SnIn2Ag2 (100) surface in P4/mbm, 12.3 Å thick by DFT (PBEsol) → E_vac − EF 4.18 eV
Fr2AsCl5 in I4mm, S-on-Cl substitution (site 2 of 2), on 1 of 20 sublattice sites by r²SCANh → computed maximum gap around the Fermi energy 2.421 eV, computed energy gap between occupied and unoccupied states 1.359 eV, net spin magnetisation per cell 1 μB, largest atomic spin magnetic moment 0.220 μB
In2Sr2O5 (100) surface in C2/m, 19.2 Å thick by DFT (PBEsol) → valence band maximum below the vacuum level 4.12 eV
ZrHf3N4O2 in Amm2 by hybrid DFT (HSE06) → formation energy -2.40 eV atom⁻¹